Calculated properties

We ran r2SCAN on Mn2SeTe in Pmmn (remark: not the ground state) and found that its calculated density is 5.739 g/cm^3, its average nearest-neighbor distance is 2.760 Å, its cell length a is 3.990 Å, its lattice parameter b is 5.712 Å, its lattice constant c is 8.035 Å and its mean Mn-site bond distance (CN = 6) is 2.841 Å.
When a sheet of CdBr₂ is calculated with r2SCAN, the electron effective mass m* is 0.39 m_0.
When HgSnAs in C2 is calculated with LDA, the density of states N(E) averaged over approximately EF ± 0.2 eV is 0.387 states/eV per atom.
When Sr6SSe3Te2 in C2/m is calculated with SCAN+rVV10, the calculated smallest valence-to-conduction band gap at the same k-point is 2.355 eV.
When trigonal GePb₂ in P-3m1 is calculated with LDA, the density of states N(E) averaged over approximately EF ± 0.4 eV is 0.545 states/eV per atom.
When Ca2Pd3AgGa4 in P-4m2 (+0.5% biaxial strain in the (001) plane) is calculated with r2SCAN, the cell length a is 4.212 Å, the lattice constant c is 10.83 Å, the calculated density is 6.795 g/cm^3, the average nearest-neighbor distance is 2.665 Å, the minimum first-shell distance around Ga is 2.492 Å and the first-shell Ga bond distance (max.) is 2.574 Å.
We ran r2SCAN+D4 on triclinic C₁₄H₁₀In₂Cl₄O₄ in P-1 and found that its average volume per atom is 13.0 Å³ per atom.
When La2NiAl4Ge2 in I4/mmm is calculated with r2SCAN, the cell length a is 4.258 Å, the lattice constant c is 19.97 Å, the calculated density is 5.409 g/cm^3 and the average nearest-neighbor distance is 2.682 Å.
We ran PBEsol on rhombohedral ZnSc₂SnO₆ in R3 (on the lattice of ZnIn2SnO6) and found that its electron effective mass m* is 0.42 m_0.
When TiTa2Al2 in P4/mbm is calculated with SevenNet-l3i5 (machine-learned potential), the bulk modulus B0 is 155 GPa.
We ran HSEsol on β-Ga2Se3 in Cc (+2% uniaxial strain along [001], other dimensions held) and found that its calculated smallest valence-to-conduction band gap at the same k-point is 1.968 eV. In the lab, unstrained Ga2Se3 (β, Cc) shows a band gap of 1.98 eV (300 K, electrical).
When monoclinic ordered GaTe₀.₆₂₅Se₀.₃₇₅ in Pm (Pm order with 36% unlike pairs) is calculated with PBEsol+D3(BJ) (remark: doubtful: it includes the strain energy of another functional's geometry), the formation energy from the elements is -0.33 eV per atom.
When TlF in Cmcm is calculated with HSE06, the calculated band gap Eg is 2.84 eV.
We ran PBEsol on triclinic ordered Zn₀.₅Cd₀.₅Bi₄ in P-1 and found that its average volume per atom is 32.2 Å³ per atom.
We ran HSE06+D3(BJ) on monoclinic NiAgBr₆ in C2/m and found that its calculated band gap Eg is 0.00 eV.
We ran HSE06 on tetragonal Mg₃BN₃ in P4/mmm (+1% uniaxial strain along [001]) and found that its calculated smallest valence-to-conduction band gap at the same k-point is 1.671 eV, its strain-induced change in total energy is 0.844 meV/atom and its uniaxial stress σ (positive in tension) is 2.699 GPa.